First-principles data

1. In$_3$Na$_5$O$_4$ (P2): DFT (r2SCAN) mean distance from the Na site to its 2 nearest neighbours 2.244 Å
2. InNa$_7$O$_4$ (P2/m): DFT-PBE mean distance from the Na site to its 2 nearest neighbours 2.215 Å